Calculated properties

SnSTe [R-3m, #166]; r²SCAN+rVV10 (remark: doubtful: it includes the strain energy of another functional's geometry); E_form: -0.25 eV/atom
ordered AlGaS2.5Se0.5 [C2, #5]; PET-OMat-S+D3(BJ) (machine-learned potential); E_form: -0.84 eV/atom